First-principles data

transition-state theory on optB88-vdW//r²SCAN+rVV10 (no better than guessing on published processes) gives the initial uptake of tetrakis(ethylmethylamido)hafnium with no inhibitor on bare Cu(111) versus AlN(0001), with NH₂ on three in four of the top Al atoms and NH₃ on the rest (under 10 Pa of precursor) (remark: r2SCAN+rVV10 missed its lab check on sticking probabilities; first steps on ideal surfaces, not a film's selectivity; this approach missed its lab check on selectivity; uptake on Cu(111) may be too high) a log10 of the relative uptake rate on Cu(111) versus AlN at 150 °C of 6.5, a log10 of the relative uptake rate on Cu(111) versus AlN at 250 °C of 6.9 and a log10 of the relative uptake rate on Cu(111) versus AlN at 350 °C of 6.8.